Rb2BO2(OH) (#62) was studied in HSE06 hybrid DFT, where its calculated Eg (direct) equals 4.91 eV and its calculated band gap with SOC equals 4.91 eV.
Cu4AgBi (#216) was studied in r2SCAN meta-GGA, where its C11 equals 158 GPa, its C12 equals 90.8 GPa and its C44 equals 42.9 GPa.
EuScIn6 (P4/mmm) was studied in r2SCAN meta-GGA, where its n(In 5s) per atom summed over filled states equals 1.1, its occupied In 5s band center relative to the Fermi level equals -5.46 eV, its n(In 5p) per atom summed over filled states equals 1.9 and its occupied In 5p band center relative to the Fermi level equals -3.11 eV.
Pd3Te (#225) was studied in r2SCAN meta-GGA, where its dip position in the reflection spectrum equals 430 nm and its dip reflectance equals 40 %.
Within r2SCAN+U+rVV10, NH4MnCl3 (#14) is found to have a me*[100] of 5.3 m_0 and an electron effective mass along [010] of 6.6 m_0.
Within r2SCAN meta-GGA, Tl2Pd2O7 (#227) is found to have an electron DOS mass mde of 0.51 m_0, an effective density of states for electrons at T = 300 K of 9.2e+18 per cm³, a spacing of the two lowest CBs of 0.18 eV, a hole effective mass of 1.7 m_0, a DOS effective mass m*_DOS (holes) of 4.1 m_0 and an effective density of states for holes at T = 300 K of 2.1e+20 per cm³.
Ca2AgZnF8 (#2) was studied in r2SCAN meta-GGA, where its electron DOS mass mde equals 14 m_0, its effective density of states for electrons at T = 300 K equals 1.3e+21 per cm³, its energy difference from the first conduction band to the next with the same spin equals 3.45 eV, its energy of the opposite-spin conduction band minimum above the CBM equals 3.43 eV, its hole effective mass equals 11 m_0 and its DOS effective mass m*_DOS (holes) equals 11 m_0.
Zr3Co8Ga (R3m) was studied in r2SCAN meta-GGA, where its C11 equals 241 GPa, its C12 equals 134 GPa, its C13 equals 112 GPa, its C33 equals 258 GPa, its C44 equals 34.7 GPa and its C14 equals -16.5 GPa.
Within r2SCAN+rVV10, SrAg2PuCl8 (#2) is found to have a net magnetization of 0.00 μ_B/atom.
Sc2AuIn (#225) was studied in r2SCAN meta-GGA, where its cell volume per atom equals 20.9 Å³ per atom.
Y6GeTe3Se2 (C2/m) was studied in r2SCAN+rVV10, where its shear modulus μ equals 42.9 GPa, its elastic modulus equals 107 GPa, its ν equals 0.25, its D_calc equals 5.96 g cm⁻³, its K equals 71.9 GPa and its Ranganathan–Ostoja-Starzewski anisotropy index equals 1.3.
Within r2SCAN+rVV10, RbKCd2Cl6 (Cmcm) is found to have a shortest Cd–Cl bond length of 2.41 Å, a shortest Rb–Cl bond length of 3.22 Å and a shortest K–Cl bond length of 3.26 Å.
Within r2SCAN meta-GGA, SrY2Zn6 (#191) (remark: metallic, and in good metals electrons carry most of the heat) is found to have a bulk/shear modulus ratio of 2.33, a longitudinal sound velocity of 4.03 km/s, a transverse sound velocity of 2.11 km/s, an average sound velocity of 2.36 km/s, a ΘD of 253 K and a minimum lattice thermal conductivity of 0.60 W/m·K.
TlNiBr3 (#62) was studied in r2SCAN+U+rVV10, where its E_hull equals 3 meV/atom, its D_calc equals 6.34 g cm⁻³ and its energy of formation including the spin-orbit interaction equals -0.741 eV/atom.
Within r2SCAN meta-GGA, the Mössbauer signal from 193Ir nuclei in ZrIrGa (#189) is found to have a site-averaged isomer shift δIS (rel. to Ir metal) of 1.22 mm/s.
Within r2SCAN meta-GGA, BaGe(SO4)2 (R-3m) is found to have a shortest S–O bond length of 1.46 Å, a shortest Ge–O bond length of 2.39 Å and a shortest Ba–O bond length of 2.82 Å.